Simulation summary

Task: estimate the DFT (PBEsol) result for PdCuSn2 (P-3m1).
Answer: electrical resistivity at 300 K 9 μΩ cm

Task: estimate the GW (G0W0@PBE) result for NaCl (constrained to the AgCl lattice).
Answer: theoretical minimum direct energy gap 8.487 eV
As measured, unstrained NaCl (cubic, Fm-3m) has a band gap of 8.8 eV.